We ran PBE0-D3(BJ)/SMD//B3LYP-D4 with 12 explicit outer waters on the aqueous half-reaction [PtCl(OH)4(H2O)]⁻ + 2 H⁺ + 2 e⁻ ⇌ [PtCl(OH)2(H2O)]⁻ + 2 H2O (remark: the method's mean absolute error on like measurements is 0.19 V) and found that its standard reduction potential E° versus the standard hydrogen electrode is 0.99 V.
When the reaction Ti(cyclo[CCHCHCHCH])(Cp)* → Ti(Cp)* + cyclo[CCHCHCHCH]* on Si/Ti-terminated Ti5Si3(0001) is calculated with rev-vdW-DF2 (remark: this method missed its lab check; the program warned about an electronic state; an adsorbate's ring lies on the surface, and has nearly left its metal; the path may rise further; only an estimate, as no saddle converged), the forward barrier E$_{a}$,fwd, referenced to the adsorbed reactant is 0.70 eV.
When a Sc-on-Si substitution (Sc$_{\mathrm{Si}}$) in RhSi (rhodium silicide) in Pnma is calculated with DFT-r2SCAN, the partial charge on scandium from Bader analysis is 1.55 e, the μ(Sc) is 0 μ_B, the relaxation volume is 8.2 Å^3, the minimum Sc-Rh distance is 2.54 Å and the minimum Sc-Si distance is 2.79 Å.
When the gas-phase ion-pair formation e⁻ + SeCl(NHtBu) → Se(NHtBu)⁺ + Cl⁻ + e⁻ is calculated with PBE0-D3(BJ)//ωB97X-D3(BJ) (remark: not checked against measurements), the thermodynamic threshold (T = 0 K) is 6.85 eV.
When an O atom (bonded to 3 Ga; 2.90 Å from the defect) at interstitial H (charge -1; as H on metal; nearest metals Ga at 1.6 Å, In at 2.0 Å, In at 3.3 Å, Ga at 3.4 Å and Ga at 3.5 Å) in amorphous In-Ga-O with In:Ga = 1:5 is calculated with DFT-r2SCAN (remark: not checked against measurements; a learned potential made the glass; usually not the lowest form at this charge; without the cell's charged background, about 0.2 eV higher per unit of positive charge; with the core hole its sign may differ), the initial-state O 1s core-level binding energy shift relative to the O average in the defect-free film is -0.34 eV and the change in the atom's initial-state O 1s binding energy on introducing the defect is 0.07 eV.
When an interstitial Cl atom (Cl$_{\mathrm{i}}$) in V$_{2}$AlC (vanadium aluminum carbide) in P6$_{3}$/mmc (Cl absorbed from Cl$_{2}$ gas into its preferred site, coordinated to 3 Al and 2 V) is calculated with PBEsol on rescaled r²SCAN geometries (remark: not checked against measurements), the E$_{sol}$ (no ZPE) is 2.98 eV and the zero-point-corrected dissolution energy (zero-point term from r²SCAN) is 3.03 eV.
We ran PBE0-D3(BJ)//ωB97X-D3(BJ) on the gas-phase silylation Co(tmeda)Cl2 + SiH2Cl2 → Co(SiHCl2)(tmeda)Cl + HCl (tmeda: tetramethylethylenediamine) (remark: not checked against measurements) and found that its ΔH$_{rxn}$ at 298 K is 103.8 kJ mol⁻¹.
When W(NtBu)2(NMe2)2 adsorbed on bare GaAs(110) (0.55 intact molecules per nm²) is calculated with rev-vdW-DF2//r²SCAN+rVV10 (remark: the same calculation in r2SCAN+rVV10 missed its lab check), the electronic adsorption energy ΔE$_{ads}$, exothermic negative is -1.12 eV.
We ran r²SCAN+rVV10 on rescaled r²SCAN geometries on the bound S–vacancy pair, with the vacancy on the Ti site, in TiSi$_{2}$ (titanium disilicide) in Cmcm (remark: not checked against measurements) and found that its log10 of the vacancy-to-host-atom ratio at which half of the sulfur is trapped at 100 °C is -42.8, its log10 of the vacancy-to-host-atom ratio at which half of the sulfur is trapped at 400 °C is -23.9 and its log10 of the vacancy-to-host-atom ratio at which half of the sulfur is trapped at 800 °C is -15.1.
When the aqueous Zr(OH)$_{3}$-OZr(OH)$_{3}$ + OH⁻ reaction (Zr–O cleavage, ZrO$_{2}$ cluster model) (reactants plus 4 explicit H2O, etchant conc. 1 M, hydrolysis route) is calculated with ωB97M-V/C-PCM//B3LYP-D4 (remark: this method missed its lab check; the change with temperature is unreliable; the metal has fewer neighbors than in many solids, so may react far more easily than its film; the metal may hold too few waters; ωB97M-V's barriers on metals are below measured ones; forms with a further bridge, which can be much lower, were left out), the common logarithm of the transition-state theory (TST) rate per bond per second in 1 molar etchant at 80 °C is 6.3.
We ran PBEsol on rescaled r²SCAN geometries on a free-standing 0.8 nm thick (100) film of CuAl2 in I4/mcm (8 atomic layers, both faces Al-terminated and cut 1.09 Å above the next Al layer, with 3.5 Cl atoms/nm² adsorbed in an ordered layer on the top face, 300 K, current along [001]) (remark: not checked against measurements) and found that its ballistic electrical conductance per unit transverse length is 8.36 G₀/nm, its ballistic Landauer conductance per cross-sectional area G/A is 0.809 ×10¹⁵ S/m², its area-normalized ballistic conductance relative to bulk is 0.707, its conductivity normalised by its bulk value at the same constant τ is 0.559 and its ballistic conductance normalized to the clean-film value in the same crystallographic direction is 0.948.
When one Cl atom on free-standing monolayer h-BN with a six-atom hole (one ring) whose 6 rim atoms each carry one H (where it lands) is calculated with r²SCAN+rVV10, the max. harmonic vib. freq. of the guest (frozen host) is 300 cm⁻¹, the guest harmonic frequency ω (mode 2 in descending order, sheet held rigid) is 170 cm⁻¹ and the harmonic frequency of the adsorbate's 3rd highest mode (substrate held fixed) is 104 cm⁻¹.
When one impact of a neutral 25 eV Ne atom on bare (100) face of Si with tilted dimers in p(2×2) periodicity (normal incidence, impact line 1.79 Å from a top Si atom and 0.84 Å from another Si atom 1.4 Å below the top, slab at 0 K) is calculated with r²SCAN+rVV10 on r²SCAN geometries (remark: not checked against measurements; one trajectory, not a mean; too near zero to tell its sign), the total-energy difference, final state (relaxed slab, departed species at rest) minus initial state (undisturbed slab, free projectile) is 0.18 eV.
When the etch step (*Ge)(*GeH)2GeH + H2(g) → (*GeH)2GeH2 + *GeH (H2 breaking the Ge-Ge back bond) on H-Ge(110) surface with each top Ge atom singly terminated (simulation cell of 1.36 nm²) is calculated with RPBE//r²SCAN+rVV10 (remark: r2SCAN+rVV10 missed its lab check on barriers), the E(TS) − E(adsorbed reactants) is 2.40 eV, the transition-state energy minus the sum of the isolated reactant energies is 2.41 eV and the activation energy of the reverse reaction is 1.75 eV.
When thermal ALD Co from (EtCp)2Co and O$_{3}$ on Co(0001) substrates (doses: 10 Pa for 2 s then 100 Pa for 10 s, with 5 s purges) is calculated with a mean-field microkinetic model on r²SCAN+rVV10//rev-vdW-DF2 (worse than guessing on published processes) (remark: this model missed its lab check; the growth of metal is probably false, as such processes give oxides; the model has no sink for the precursor's carbon, so any that stays limits growth; no sign that the precursor is stable; saturation is unsure, as dense layers rebuild the surface), the upper temperature limit of the ALD window (scanned from 50 to 400 °C) is 400 °C.
We ran DFT-r2SCAN on an O atom (bonded to 3 In; 2.86 Å from the defect) at interstitial H (charge -1; as H on metal; nearest metals Ga at 1.8 Å, In at 1.9 Å, Zn at 3.0 Å, In at 3.4 Å and In at 3.4 Å) in amorphous In-Ga-Zn oxide (In:Ga:Zn = 3:1:1) (remark: such values missed their lab check; a learned potential made the glass; usually not the lowest form at this charge) and found that its C_Q(¹⁷O) is 4.93 MHz and its η$_{Q}$ is 0.78.